Simulation summary

According to DFT-PBEsol, monoclinic In2Ga3P2As3 (space group Cm) (under biaxial strain of +0.5% in the (010) plane) has a total energy per atom referenced to zero strain of 0.468 meV per atom and an average in-plane stress (tensile positive) of 0.696 GPa.

According to DFT-PBEsol, WMoO6 (space group P4cc) (-1.6% biaxial strain in the (001) plane) has a total energy per atom referenced to zero strain of 3.380 meV per atom and an average in-plane stress (tensile positive) of -2.673 GPa.